| compound | symmetry | system | theory | remark | result |
|---|---|---|---|---|---|
| Zn3Se2S | Cc | S on Zn's site, site 4a at 0.02 0.42 0.01 | r²SCAN with HSE06 band edges | - | transition level ε(2+/+) measured from the VBM 0.10 eV; transition level ε(2+/+) measured down from the CBM 2.58 eV; transition level ε(+/0) measured from the VBM 0.53 eV; transition level ε(+/0) measured down from the CBM 2.14 eV; transition level ε(0/-) measured from the VBM 1.59 eV; transition level ε(0/-) measured down from the CBM 1.08 eV |
| RbAgSe4 (rubidium silver selenide) | P212121 | substitutional iodine on the selenium site, Wyckoff position 4a (0.19, 0.86, 0.1) | DD-RSH-CAM | - | transition level ε(+/0) measured from the VBM 0.94 eV; transition level ε(+/0) measured down from the CBM 1.36 eV; transition level ε(0/-) measured from the VBM 1.25 eV; transition level ε(0/-) measured down from the CBM 1.05 eV |
| BaCu2GeSe4 | P3121 | substitutional antimony on the germanium site | r²SCAN+rVV10 with HSE06 band edges | - | transition level ε(+/0) measured from the VBM 0.87 eV; transition level ε(+/0) measured down from the CBM 0.80 eV; transition level ε(0/-) measured from the VBM 1.22 eV; transition level ε(0/-) measured down from the CBM 0.45 eV |
| MgCuAs (magnesium copper arsenide) | P4/nmm | interstitial copper | hybrid DFT (HSE06) | - | transition level ε(+/0) measured from the VBM 0.22 eV; transition level ε(+/0) measured down from the CBM 0.01 eV |
| wurtzite GaN | P63mc | C on Ga's site next to interstitial F | hybrid DFT (HSE06) | C_Ga–F_i can rearrange into a lower defect | transition level ε(+/0) measured from the VBM 0.89 eV; transition level ε(+/0) measured down from the CBM 2.31 eV |
| antiperovskite Mg3BiN | - | substitutional tellurium on the bismuth site | r²SCAN with HSE06 band edges | - | transition level ε(+/0) measured from the VBM 1.26 eV; transition level ε(+/0) measured down from the CBM 0.00 eV |
| C-type Sc2O3 | - | defect pair of substitutional zirconium on the scandium site and substitutional zirconium on the scandium site | DFT (r2SCAN) | - | transition level ε(2+/0) measured from the VBM 3.93 eV; transition level ε(0/-) measured from the VBM 4.62 eV; transition level ε(-/2-) measured from the VBM 4.73 eV |
| cubic BaSnO3 | Pm-3m | substitutional fluorine on the oxygen site | hybrid DFT (HSE06) | further charges may be stable | transition level ε(+/0) measured from the VBM 2.51 eV; transition level ε(+/0) measured down from the CBM 0.00 eV |
| Ca4GeN4 | P21/c | substitutional lithium on the calcium site, Wyck. 4e, frac. coords [0.42, 0.24, 0.46] | hybrid DFT (HSE06) | further charges may be stable | transition level ε(3+/-) measured from the VBM 0.72 eV; transition level ε(3+/-) measured down from the CBM 1.73 eV |
| TaI2Cl3 | P-1 | hydrogen in an interstitial position | DD-RSH-CAM | - | transition level ε(+/0) measured from the VBM 2.01 eV; transition level ε(+/0) measured down from the CBM 1.32 eV; transition level ε(0/-) measured from the VBM 2.85 eV; transition level ε(0/-) measured down from the CBM 0.49 eV |
| Ag2GaAlO4 | P-3m1 | Si on Ga's site | DD-RSH-CAM | - | transition level ε(+/0) measured from the VBM 3.02 eV; transition level ε(+/0) measured down from the CBM 0.06 eV |
| orthorhombic perovskite CaTiO3 | - | titanium vacancy | r²SCAN with HSE06 band edges | By its imaginary polar vibration the perfect crystal would distort at 0 K, and these numbers are for the undistorted form | transition level ε(2+/+) measured from the VBM 1.24 eV; transition level ε(2+/+) measured down from the CBM 2.69 eV; transition level ε(+/0) measured from the VBM 1.28 eV; transition level ε(+/0) measured down from the CBM 2.64 eV; transition level ε(0/4-) measured from the VBM 1.47 eV; transition level ε(0/4-) measured down from the CBM 2.46 eV |
| Ge2As2Te5 | P-3m1 | Te vacancy, site 2d at 1/3 2/3 0.41 | hybrid DFT (HSE06) | further charges may be stable | transition level ε(2+/+) measured from the VBM 0.04 eV; transition level ε(2+/+) measured down from the CBM 0.44 eV; transition level ε(+/0) measured from the VBM 0.45 eV; transition level ε(+/0) measured down from the CBM 0.03 eV |
| K2AgSb3O9 | Pn-3 | hydrogen in an interstitial position | r²SCAN with HSE06 band edges | - | transition level ε(+/0) measured from the VBM 2.86 eV; transition level ε(+/0) measured down from the CBM 0.05 eV; transition level ε(0/-) measured from the VBM 2.87 eV; transition level ε(0/-) measured down from the CBM 0.05 eV |
| ordered Sn0.875Ge0.125O2 | Immm | hydrogen in an interstitial position | r²SCAN with HSE06 band edges | - | transition level ε(+/0) measured from the VBM 2.81 eV; transition level ε(+/0) measured down from the CBM 0.02 eV |
| δ-SrSiO3 | - | substitutional erbium on the strontium site, Wyckoff 2i, at 0.08 0.41 0.34 in direct coordinates | r²SCAN with HSE06 band edges | 4f levels left out | transition level ε(+/0) measured from the VBM 6.09 eV; transition level ε(+/0) measured down from the CBM 0.10 eV |
| Ag2InGaS4 (silver indium gallium sulfide) | I-4 | sulfur vacancy | r²SCAN with HSE06 band edges | - | transition level ε(2+/0) measured from the VBM 0.67 eV; transition level ε(2+/0) measured down from the CBM 1.16 eV; transition level ε(0/-) measured from the VBM 1.58 eV; transition level ε(0/-) measured down from the CBM 0.25 eV |
| zinc-blende Si0.5Ge0.5 | - | defect pair of hydrogen in an interstitial position and substitutional antimony on the silicon site, long-range-ordered alloy | hybrid DFT (HSE06) | Sb_Si–H_i(0) can rearrange into a lower defect; Sb_Si–H_i can rearrange into a lower defect | transition level ε(2+/0) measured from the VBM 0.07 eV; transition level ε(2+/0) measured down from the CBM 1.03 eV |
| Ca3AlN3 (calcium aluminum nitride) | P21/c | aluminum-on-nitrogen antisite defect, Wyck. 4e, frac. coords [0.34, 0.07, 0.68] | r²SCAN with HSE06 band edges | - | transition level ε(4+/3+) measured from the VBM 1.56 eV; transition level ε(4+/3+) measured down from the CBM 2.08 eV; transition level ε(3+/+) measured from the VBM 2.22 eV; transition level ε(3+/+) measured down from the CBM 1.42 eV; transition level ε(-/2-) measured from the VBM 2.94 eV; transition level ε(-/2-) measured down from the CBM 0.70 eV |
| Cu2WO4 (copper tungsten oxide) | P-1 | substitutional fluorine on the oxygen site, Wyckoff 2i, at 0.49 0.45 0.66 in direct coordinates | r²SCAN with HSE06 band edges | - | transition level ε(+/0) measured from the VBM 1.40 eV; transition level ε(+/0) measured down from the CBM 0.93 eV; transition level ε(0/-) measured from the VBM 1.89 eV; transition level ε(0/-) measured down from the CBM 0.45 eV |
| Sr(NO3)2 | Pa-3 | interstitial O | DD-RSH-CAM | - | transition level ε(+/0) measured from the VBM 3.40 eV; transition level ε(+/0) measured down from the CBM 5.86 eV; transition level ε(0/-) measured from the VBM 5.46 eV; transition level ε(0/-) measured down from the CBM 3.80 eV; transition level ε(-/2-) measured from the VBM 6.70 eV; transition level ε(-/2-) measured down from the CBM 2.56 eV |
| Si2(CN2)N2 | Aea2 | substitutional titanium on the carbon site | hybrid DFT (HSE06) | further charges may be stable | transition level ε(+/0) measured from the VBM 1.52 eV; transition level ε(+/0) measured down from the CBM 4.27 eV; transition level ε(0/2-) measured from the VBM 4.30 eV; transition level ε(0/2-) measured down from the CBM 1.49 eV; transition level ε(2-/3-) measured from the VBM 5.18 eV; transition level ε(2-/3-) measured down from the CBM 0.61 eV |
| Mg2Sn2As3P | C2 | interstitial H | hybrid DFT (HSE06) | - | transition level ε(+/-) measured from the VBM 1.24 eV; transition level ε(+/-) measured down from the CBM 0.24 eV |
| rhombohedral BaTiO3 | R3m | Ti vacancy | hybrid DFT (HSE06) | - | transition level ε(2+/+) measured from the VBM 0.48 eV; transition level ε(2+/+) measured down from the CBM 3.73 eV |